ordered CdS₀.₈₇₅Se₀.₁₂₅ [#25], Cd-site Cu (CuCd) (site 2 of 6), 1 in 16
functional: r2SCAN+rVV10
total magnetic moment per cell: 0.996 Bohr magnetons
largest atomic spin magnetic moment: 0.360 Bohr magnetons

MoSi2-type Au₂Al [#139], Al-site Zn (ZnAl), 1 in 16
functional: r²SCAN
N(E) within ~0.4 eV of EF: 0.243 states/eV per atom

Pt2 Rh1, slab cut parallel to the (001) plane, about 12 Å thick, with Pd for the outermost Pt
functional: PBEsol
average nearest-neighbour interatomic distance: 2.686 angstrom
thickness excluding van der Waals radii: 9.724 angstrom
first-neighbor distance from a substitutional site to the film's host atoms: 2.739 angstrom

Ca1 Tl3(111) slab [#221], 16.5 Å film
functional: r2SCAN+SOC
remark: doubtful
N(E) within ~0.2 eV of EF: 0.500 states/eV per atom

La4Te2SeS [P2/m], I substituting for Se, 1 in 4
functional: r²SCAN
a-axis length: 7.674 angstrom
lattice constant b: 4.405 angstrom
unit-cell edge length c: 7.738 angstrom
⟨d⟩ from the doped site to its 6 NNs: 3.179 angstrom
per-atom volume change ΔV/V0: 1.163 %

Co1 P2 Ru1 [#11]
functional: optPBE-vdW
remark: doubtful: it includes the strain energy of another functional's geometry
formation enthalpy: -0.50 eV atom⁻¹

Nb1 Si1 Ti1(10-10) slab [#189], 17.6 Å film
functional: r2SCAN+D3(BJ)
E_surf: 3.02 J/m²

LaY3Au2 [P4/mmm]
functional: MACE-MPA-0 (machine-learned potential)
shear modulus (VRH average): 26.12 GPa
polycrystalline Young's modulus (Hill): 67.09 GPa
C11: 94.02 GPa
C12: 36.55 GPa
C13: 35.06 GPa
C33: 69.73 GPa

Sc3CAs [Cmcm], (100) surface, 5.3 Å film
functional: SOGGA
work function: 3.00 eV

Ag1 Cu7(100) slab [#139], 3.7 Å film
functional: HSE06
remark: doubtful
N(E) within ~0.2 eV of EF: 0.134 states/eV per atom

Br2 Ca1 Hg1(11-20) slab [#166], 6.2 Å film
functional: HSE06
average nearest-neighbour interatomic distance: 3.002 angstrom
z_max − z_min of the slab's atomic positions: 4.359 angstrom
shortest interatomic distance: 2.736 angstrom

Ag4 Bi1 Ca4 Sb3 [#6]
functional: PBEsol
formation enthalpy: -0.68 eV atom⁻¹

In4 Ir1 Sr1 [#51], In-site Zn (ZnIn) (next to 2 Ir), 1 in 16
functional: PBEsol
energy of substitution: 0.01 eV

Hg5 Mg1 Se1 Te5 [#1], Te-site P (PTe) (site 2 of 5), 1 in 15
functional: SCAN+rVV10
remark: doubtful: it includes the strain energy of another functional's geometry
energy of substitution: 0.94 eV

Nb1 Sn2(100) slab [#139], 3.6 Å film
functional: HSE06
remark: doubtful: it includes the strain energy of another functional's geometry
E_surf: 1.37 J/m²

Ta5Fe [P4/mmm], (110) surface, 4.5 Å film
functional: PBEsol
magnetic moment: 0.00 Bohr magnetons per atom

Al1 C1 Hf3 N1 [#164], neutral Hf-site vacancy (VHf) (next to 6 N), 48-atom cell
functional: PBEsol
N(E) within ~0.4 eV of EF: 0.316 states/eV per atom

Ca1 Pt1 Si1 [#198], Si-site Ga (GaSi), 1 in 16
functional: r2SCAN+SOC
N(E) within ~0.4 eV of EF: 0.271 states/eV per atom

antiperovskite Ti₃TlC
functional: PBEsol
isotropic Poisson ratio (VRH): 0.259
aggregate compressional wave velocity VP: 5.938 km/s
polycrystalline shear wave velocity: 3.385 km/s
Debye temperature ΘD from the average sound velocity: 455.0 K

C1 In1 Ni1 Rh2 [#123], neutral Ni-site vacancy (VNi), 30-atom cell, from the pure elements
functional: PBEsol
defect formation energy: 0.67 eV

CaF2 [Pnma], W substituting for Ca, 1 in 8
functional: r²SCAN
energy of substitution: 10.18 eV

Ba2 Cd1 S3 [#62], Ba-site Sr (SrBa) (10-fold site), 1 in 16
functional: r²SCAN
theoretical largest gap near EF: 2.643 eV
theoretical E_gap (HOMO-LUMO): 2.643 eV

C6 Nb2 Ta3 Ti1 [#1], neutral C-site vacancy (VC) (site 5 of 6), 24-atom cell
functional: HSE06
N(E) within ~0.4 eV of EF: 0.260 states/eV per atom

Pt1 Si2 Ti2(100) slab [#127], 12.4 Å film
functional: WC
theoretical band gap: 0.00 eV